| crystal | symmetry | theory | remark | formation energy per atom [eV per atom] |
|---|---|---|---|---|
| rhombohedral CaTaP₂ | R3̄m | r2SCAN | - | -1.06 |
| tetragonal Ta₃Pd₂ | I4/mmm | HSE06 | - | -0.40 |
| tetragonal NbSiC | P4/nmm | WC | doubtful: it includes the strain energy of another functional's geometry | -0.16 |
| monoclinic TaPt₂Se₄STe | Cm | HSE06+D3(BJ) | - | -0.51 |